polar orthorhombic (Pca21) HfO2 with Si on 6.25% of the cation sites, clamped to the polar phase's (111) plane at +1% biaxial strain, in its own lowest orientation, one quasi-random Hf30Si2O64 cell | r2SCAN+rVV10 | ECN of Si 5.2 | average bond distance of Si to its bonded neighbors 1.798 Å | ECN of Hf 6.3 | average bond distance of Hf to its bonded neighbors 2.116 Å | ECN of O 3.1 | average bond distance of O to its bonded neighbors 2.081 Å